[HSE06 hybrid DFT] Cs4H4SeS3 (space group Cm, no. 8) (remark: doubtful: it includes the strain energy of another functional's geometry): excess enthalpy over a mechanical mixture of P21/m CsHS and P21/m CsHSe = 1.522 meV/atom